formula, symmetry, case, theory, formation enthalpy [eV]
CdHg₄SSe₄, "Imm2, No. 44", "neutral S self-interstitial, 30-atom supercell, referenced to the pure elements", GGA-PBEsol, 1.15